Calculated properties

HSE06 predicts that a Ga-site vacancy close to the Al2SiO5/GaN(0001) interface (1.5 Å into the GaN from interface 2 (N-face (000-1) GaN against Al2SiO5), site bonded to 4 N) (remark: one site in one model; the defect moves or rebonds away from this site) has a net spin moment (charge state +4) of 1 μB, a shortest distance across the vacancy, N-N (charge state +4) of 1.26 Å and a largest Hirshfeld spin of one atom, on N (charge state +4) of 0.77 μB.
r²SCAN predicts that the recoil ejection of H2O from the surface of hydroxylated monoclinic HfO2(-111), with 2.3 terminal OH, 2.3 bridging OH and 2.3 H2O per nm² (recoil group: whole H2O, direction: outward normal, surface attachment: 1 O-Hf bond, depth of group's O below highest atom: 0.25 Å, cell: 1.31 nm², temperature: 0 K) (remark: not checked against measurements) has a frozen-atom removal energy (to take neutral H2O far away with every atom frozen) of 1.67 eV.
binary-encounter-Bethe (BEB) theory on G0W0 levels//ωB97X-D3(BJ) gives gaseous ZnEt(SMe) (name: ethyl(methanethiolato)zinc) (remark: not checked against measurements) a total electron-impact ionization cross section at 70 eV of 16.6 Å², a total electron-impact ionization cross section at 100 eV of 16.0 Å², a total electron-impact ionization cross section at 200 eV of 12.8 Å², a total electron-impact ionization cross section at 500 eV of 7.78 Å² and a total electron-impact ionization cross section at 1000 eV of 4.83 Å².
DD-PBE0 on r2SCAN geometries predicts that an interstitial Y solute atom in hydrogenated amorphous silicon carbonitride SiCN:H (21% H) (q = +3 e, Fermi level in mid-gap, arithmetic mean over the global-minimum sites of the cells) (remark: not checked against measurements; the glass is a bond-switching model; the guest binds to a flaw of the glass in some cells; the glass settled further in some cells) has a solution energy (against a free Y atom) of -4.55 eV.
rev-vdW-DF2 gives TaCp adsorbed on Si-terminated TaSi2(10-12) precovered with 15.7 Si per nm² (periodic surface cell of 1.53 square nanometres) (remark: the layer has a lower arrangement that the search missed; the layer is metastable) a shortest bond from adsorbate Ta to surface Si of 2.58 Å, a longest Ta-C bond length within the adsorbate of 2.43 Å and a longest C-C bond length within the adsorbate of 1.43 Å.
r2SCAN-D4/SMD//B3LYP-D4 gives B-O cleavage by aqueous OH⁻ etchant in a B(OH)2-OSi(OH)3 cluster model of BSG (borosilicate glass) (2 additional explicit water molecules, 1 M etchant, associative mechanism) (remark: this method missed its lab check; the change with temperature is unreliable) a log10 of the Eyring rate per bond in s⁻¹ (80 °C, 1 mol/L of etchant) of 5.4.
r²SCAN predicts that interstitial Rh in TiSi in Pnma (remark: not checked against measurements) has a solution energy (against bulk Rh) of 2.60 eV.
RPBE//r2SCAN+rVV10 predicts that the ligand transfer F* + CF3COOH → CF3COO* + HF, which hands CF3COO to a top Li atom (originally bonded to 5 F) on LiF(100) (1.18 nm² cell) (remark: r2SCAN+rVV10 missed its lab check on barriers; a lower path may exist; no saddle was found; the barrier may be largely the molecule's release from another site; the ligand ends on another atom) has an activation barrier (from the adsorbed state) of 0.93 eV.
r²SCAN gives an O atom (bonded to 3 Ga at 1.83 to 2.09 Å) in amorphous-phase Ga2O3 (pristine, quenched model 8) (remark: such values missed their lab check; a learned potential made the glass) a quadrupole coupling C_Q of ¹⁷O of 5.94 MHz and a field-gradient asymmetry η of 0.31.
PBEsol on HSE06 geometries predicts that the (N_O–Na_i) defect complex in α-quartz SiO2 in P3221 (charge +1, spin 1/2, about C1 symmetry, nucleus: O with 2 Si at 1.60 to 1.62 Å, 2.68 Å from the atom with the most spin) has an isotropic ¹⁷O hyperfine coupling a of -0.07 MHz, an axial ¹⁷O hyperfine coupling b (A∥ = a + 2b) of -9.63 MHz, a quadrupole coupling eQVzz/h of ¹⁷O of -4.66 MHz and a net spin on the atom (in its Voronoi cell) of 0.055 electrons.
HSE06 gives P on Si's site next to Si on Hf's site in HfSiO4 in I41/amd (charge 0, spin 1/2, about C1 symmetry, nucleus: Hf with 8 O at 2.11 to 2.26 Å, 6.21 Å from the atom with the most spin) (remark: the isotropic part lacks core polarization) an isotropic ¹⁷⁷Hf hyperfine coupling a of 2.30 MHz and an axial ¹⁷⁷Hf hyperfine coupling b (A∥ = a + 2b) of 0.12 MHz.
HSE06 on r2SCAN geometries gives an O atom (bonded to 2 Ga at 1.78 to 1.80 Å) in amorphous indium gallium oxide with an atomic In:Ga ratio of 1:5 (pristine, quenched model 3) (remark: such values missed their lab check; a learned potential made the glass) a quadrupole coupling C_Q of ¹⁷O of 4.71 MHz.
HSE06-D3(BJ)//r2SCAN+rVV10 predicts that the reaction O-H* + SiMeCl3 → O-SiMeCl2* + HCl (first ligand exchange) on hydroxylated α-phase Al2O3(0001) at 15.3 bridging OH per nm² (computational cell spanning 1.37 nm^2) has a calculated gap of the thin slab with its surface states (before the step) of 5.65 eV, a highest occupied level of the slab (before the step, relative to vacuum) of -6.32 eV, a lowest unoccupied level of the slab (before the step, relative to vacuum) of -0.67 eV, a calculated gap of the thin slab with its surface states (after the step, with any gaseous product gone) of 5.90 eV, a highest occupied level of the slab (after the step, with any gaseous product gone, relative to vacuum) of -6.79 eV and a lowest unoccupied level of the slab (after the step, with any gaseous product gone, relative to vacuum) of -0.89 eV.
r²SCAN gives an O atom (bonded to 1 In, 1 Ga and 2 Zn; 3.07 Å from the defect) at an O vacancy holding one H (charge -1; as H on metal; the missing O was bonded to 1 Ga and 2 Zn; nearest metals Ga at 1.8 Å, Zn at 1.9 Å, Zn at 2.5 Å, Ga at 2.9 Å and Zn at 3.4 Å) in non-crystalline In–Ga–Zn oxide with [In]:[Ga]:[Zn] = 1:3:6 (remark: such values missed their lab check; a learned potential made the glass; it may ionize in a larger cell; metals trap two of the electrons, and in HSE06 such forms are almost never as stable as charge +1) a quadrupole coupling C_Q of ¹⁷O of -1.73 MHz and a field-gradient asymmetry η of 0.71.
r²SCAN gives a Zn atom (bonded to 4 O; 3.38 Å from the defect) (the lower in coupling of 2 such) at interstitial H (charge -1; as H on metal; nearest metals Zn at 1.7 Å, Zn at 1.8 Å, Zn at 2.4 Å, Zn at 3.0 Å and Zn at 3.3 Å) in amorphous indium zinc oxide with an atomic In:Zn ratio of 1:3 (remark: such values missed their lab check; a learned potential made the glass; it may ionize in a larger cell; usually not the lowest form at this charge) a quadrupole coupling C_Q of ⁶⁷Zn of 28.4 MHz and a field-gradient asymmetry η of 0.62.
HSE06 gives a C atom (bonded to 1 N at 1.30 Å and 2 C at 1.52 Å; bonded to the added N; 0.7 Å into the 4H-SiC from the interface at the Si face (0001) of 4H-SiC) at a regular C-C bond with added NH (charge +1; spin moment 1 μB; 0.1 Å into the 4H-SiC from the interface at the Si face (0001) of 4H-SiC) in a stack of SiO2 on the {0001} faces of 4H-SiC (structural model 4) (remark: one small model of the interface; a bond of the stack has broken; the named bond stays whole, and another breaks) an intrinsic-atomic-orbital (IAO) charge of C (ground state) of 0.28 e.
r2SCAN+rVV10 predicts that the band of the Si-H stretch of SiH bonded to three Si (4 modes per cell) at the reacting site before the step Si-H* + Mo(NtBu)2(NMe2)2 → Si-Mo(NtBu)2(NMe2)* + HNMe2 on hydrogen-terminated silicon (100)-(2×1) with one hydrogen atom at each end of every dimer (slab model with a cell area of 1.2 nm²) has a harmonic wavenumber (intensity-weighted mean) of 2157 cm-1, an anharmonic wavenumber (Morse estimate) of 2076 cm-1 and a harmonic wavenumber with D in place of H of 1552 cm-1.
r2SCAN on r2SCAN+rVV10 geometries gives the reaction Ge-Se + H2O → Ge-OH + H-Se of one molecule with one Ge-Se bond in vitreous GeSe2 (single reaction site picked for a low TS: breaking bond 2.34 Å, first shell of attacked Ge 4 Se, first shell of leaving Se 2 Ge, angle at leaving atom 103°) (remark: barely checked against measurements; a learned potential made the glass; probably about 0.2 eV too low, to judge by coupled cluster on molecules; the highest of 2 saddles) a transition-state energy (relative to the free gas and the empty glass) of 0.53 eV and an activation barrier (from the molecule's lowest state beside the bond) of 0.33 eV.
HSE06 + one-dimensional multiphonon theory predicts that the point defect Hf_Al in wurtzite AlN in P63mc (total magnetization (μB): 1 for q = 0, 2 for q = -1) (remark: the spin is unsure; such values missed their lab check badly, and real capture can be far faster) has a direct multiphonon capture cross-section at 300 K (electron capture at charge 0) of 4.3e-17 cm², a direct multiphonon capture cross-section at 150 K (electron capture at charge 0) of 5.3e-18 cm², a direct multiphonon capture cross-section at 450 K (electron capture at charge 0) of 1.2e-16 cm², a direct multiphonon capture coefficient at 300 K (electron capture at charge 0) of 9.2e-10 cm³/s and an activation energy of the capture cross-section near 300 K (electron capture at charge 0) of 0.07 eV.
r²SCAN predicts that a Zn atom (bonded to 4 O; 3.22 Å from the defect) at an O vacancy (charge 0; the missing O was bonded to 3 Zn; nearest metals Zn at 1.5 Å, Zn at 1.7 Å, Zn at 1.7 Å, Zn at 2.9 Å and Zn at 3.2 Å) in amorphous indium zinc oxide with an atomic In:Zn ratio of 1:2 (remark: not checked against measurements; a learned potential made the glass; with the core hole its sign may differ) has an initial-state Zn 1s binding-energy shift (relative to its element's mean in the defect-free film) of 0.24 eV and an initial-state Zn 1s binding-energy shift (relative to the same atom without the defect) of -0.06 eV.
r²SCAN predicts that an In atom (bonded to 6 O at 2.06 to 2.41 Å) in non-crystalline In–Ga–Zn oxide with [In]:[Ga]:[Zn] = 2:1:2 (pristine, quenched model 5) (remark: such values missed their lab check, which had only other elements; a learned potential made the glass) has a quadrupole coupling C_Q of ¹¹⁵In of 230 MHz and a field-gradient asymmetry η of 0.71.
optB88-vdW//rev-vdW-DF2 gives SiClCH2CHCH2* → CH2CHCH2* + SiCl* on the Ni/Si-terminated NiSi(010) surface (b < a < c) (remark: the same calculation in rev-vdW-DF2 missed its lab check) an activation barrier from the adsorbed reactant of 1.06 eV.
PBEsol on HSE06 geometries gives interstitial Au in 4H-SiC in P63mc (4H polytype, charge 0, spin 1/2, about C1 symmetry) (remark: this charge is never the stable one) a net spin on all the Au atoms of 0.01 electrons, a net spin on all the C atoms of 0.40 electrons and a net spin on all the Si atoms of 0.59 electrons.
harmonic transition-state theory on r2SCAN+rVV10//rev-vdW-DF2 gives the elementary step Al(CH3)F2* → AlF2* + CH3* on the Al-terminated D0₂₃-ZrAl3(110) slab (remark: the same calculation in rev-vdW-DF2 missed its lab check on barriers) a log10 of the forward rate constant in s⁻¹ (200 °C) of 7.5, a log10 of the forward rate constant in s⁻¹ (300 °C) of 8.7, a log10 of the forward rate constant in s⁻¹ (400 °C) of 9.6, a log10 of the backward rate constant in s⁻¹ (300 °C, per site at unit coverages) of 13.1 and a log10 of the reaction probability per collision from the gas (300 °C) of 0.0.
one-shot HSE06 on r2SCAN+rVV10 orbitals and geometries gives a free-standing (-111) film of 6 cation layers cut from monoclinic (P21/c) Hf0.5Zr0.5O2 (Hf and Zr in alternate planes, bare, doped with 1 Y for Hf and 1 interstitial H per 44 Å² cell, dopants in the outermost cation layer) (remark: not checked against measurements; the k-mesh can miss a band edge) an ionisation energy (face near the dopants) of 6.64 eV, an ionisation energy (far face) of 7.58 eV, an electron affinity (face near the dopants) of 1.51 eV, an electron affinity (far face) of 2.45 eV and a calculated band gap (counting any surface states) of 5.14 eV.
PBEsol on HSE06 geometries predicts that the (Si_B–H_i) defect complex in hexagonal BN (at the measured lattice, charge +1, spin 1/2, about Cs symmetry, nucleus: N with 1 H at 1.03 Å, 2 B at 1.52 Å and 1 Si at 1.80 Å, 1.8 Å from the atom with the most spin) (remark: this charge is never the stable one) has an isotropic ¹⁴N hyperfine coupling a of 36.8 MHz, an axial ¹⁴N hyperfine coupling b (A∥ = a + 2b) of 2.91 MHz, a quadrupole coupling eQVzz/h of ¹⁴N of 1.63 MHz and a net spin on the atom (in its Voronoi cell) of 0.060 electrons.
ωB97M-V without VV10//ωB97X-D3(BJ) gives gaseous Y(OAc)3 (name: tris(acetato)yttrium) (remark: not checked against measurements) a mean static electronic polarizability of 17.6 Å³.
r2SCAN+rVV10 predicts that orthorhombic Pbcn Hf0.5Zr0.5O2 (on a (101) polar-phase template at +2% epitaxial strain, in its own energetically favored orientation, one Hf16Zr16O64 quasirandom configuration) has an effective coordination number of Hf of 5.8, a mean bond length of Hf of 2.076 Å, an effective coordination number of Zr of 5.7, a mean bond length of Zr of 2.091 Å, an effective coordination number of O of 2.9 and a mean bond length of O of 2.083 Å.
DD-RSH-CAM + a hydrogenic model with r2SCAN's band mass gives S on Sb's site in Al8SbAs7 in F-43m (an ordered alloy) (remark: this method missed its lab check) a transition level above valence band (+1/0) of 1.75 eV and a transition level below conduction band (+1/0) of 0.03 eV.
transition-state theory with Eckart tunneling on r2SCAN-D4//ωB97X-D3(BJ) gives the gas-phase protolysis WOCl3I + HI → WOCl2I2 + HCl (remark: the same calculation in ωB97M-V missed its lab check on rates) a log10 of the rate constant in cm³ molecule⁻¹ s⁻¹ (100 °C, high-pressure limit) of -20.4, a log10 of the rate constant in cm³ molecule⁻¹ s⁻¹ (200 °C, high-pressure limit) of -19.0, a log10 of the rate constant in cm³ molecule⁻¹ s⁻¹ (300 °C, high-pressure limit) of -18.1 and a log10 of the rate constant in cm³ molecule⁻¹ s⁻¹ (400 °C, high-pressure limit) of -17.4.
HISS predicts that the point defect Co_Mg in MgO in Fm-3m (spin state with total moment 0 μB for defect charge +1 and 1 μB for defect charge 0, metastable form of the defect at charge 0) (remark: the spin is unsure; a lower electronic state was found; such values missed their lab check) has a relaxation energy (charge +1, from the geometry of charge 0) of 1.66 eV, a Huang Rhys factor (charge +1, from the geometry of charge 0) of 22, an effective phonon energy (charge +1, along the +1/0 configuration coordinate) of 71 meV, a relaxation energy (charge 0, from the geometry of charge +1) of 1.82 eV, a Huang Rhys factor (charge 0, from the geometry of charge +1) of 24 and an effective phonon energy (charge 0, along the +1/0 configuration coordinate) of 71 meV.
HSE06 on r2SCAN geometries predicts that a Ga atom (bonded to 5 O; 3.93 Å from the defect) at an O vacancy (charge 0; the missing O was bonded to 1 In, 2 Ga and 1 Zn; nearest metals In at 1.6 Å, Ga at 1.7 Å, Ga at 2.3 Å, Zn at 2.8 Å and Ga at 3.4 Å) in non-crystalline In–Ga–Zn oxide with [In]:[Ga]:[Zn] = 2:3:1 (remark: such values missed their lab check; a learned potential made the glass) has a quadrupole coupling C_Q of ⁷¹Ga of -13.7 MHz.